First-principles data

BeMnF4 (space group I4_1/amd, tetragonal) was studied in r²SCAN+U, Reuss's bound at 300 K, where its Reuss bound on the bulk modulus at T = 300 K calculated with r²SCAN+U equals 94.1 GPa.
Within r²SCAN+U, Reuss's bound at 300 K, spinel-like LiCoO2 is found to have a Reuss bound on the bulk modulus at T = 300 K calculated with r²SCAN+U of 166.2 GPa. In the lab, LiCoO2 (R-3m) shows a bulk modulus of 149 GPa.